Calculations on the W<sub>Hf</sub> defect in m-HfO<sub>2</sub> (charge -2, spin 1, about C1 symmetry, nucleus: W with 6 O at 2.03 to 2.36 Å, part of the defect and with the most spin) with DD-PBE0 on HSE06 geometries (remark: transition-metal guests' couplings missed their lab check; this charge is never the stable one; much of the isotropic part may be the PAW potential's error; the PAW potential made test molecules' isotropic parts too large; the orbital term is left out, and may be large; the isotropic part lacks core polarization) yield an isotropic ¹⁸³W hyperfine coupling a of -172 MHz.